HSE06+D3 run on zinc-blende AlP [F4̄3m] finished: magnetization M = 0.00 μ_B/atom